When the (0 0 1) facet of Zr6Pb2O in No. 128 is calculated with DFT-r2SCAN, the surface formation energy is 1.35 J m-2. When the (10-10) surface of K2GeF6 in P63mc is calculated with DFT-r2SCAN, the surface formation energy is 0.28 J m-2.